Computed values

r2SCAN meta-GGA run on GaAs (#216), V_As at the Ga core of the vacancy-type Frank partial, b = 1/3⟨111⟩, ξ = ⟨110⟩, SF plane (111), best core geometry from the search, supercell length 16.0 Å per defect along the line (remark: not checked against measurements) finished: ε(+1/-1) − E_VBM in the bulk = 0.57 eV, ε(-1/-3) − E_VBM in the bulk = 0.81 eV